First-principles data

Formula	Space group	Method	Remark	Energy of mixing from RhSn2 and RhIn2 in the I4/mcm structure [meV/atom]
In3Rh2Sn	Fmm2, orthorhombic	BEEF-vdW	doubtful	-5.707
InRhSn	Ima2, orthorhombic	LDA	doubtful: it includes the strain energy of another functional's geometry	-0.940